Simulation summary

monoclinic As2Se3 (space group P21/c), interstitial C | HSE06 | nearest-neighbour C–Se distance, charge state +2 1.81 Å | nearest-neighbour C–Se distance, charge state 0 1.77 Å | nearest-neighbour C–Se distance, charge state -1 1.82 Å | nearest-neighbour C–As distance, charge state -2 1.86 Å